Computed values

We ran G0W0 with the Bethe-Salpeter equation (from r2SCAN) on monoclinic NdSBr (P2_1/c) (remark: 4f levels left out) and found that its theoretical E_g^opt (G0W0+BSE) is 3.78 eV, its lowest zero-momentum exciton energy E_X (G0W0/BSE) is 3.83 eV and its theoretical E_b of the optical-gap exciton is 0.46 eV.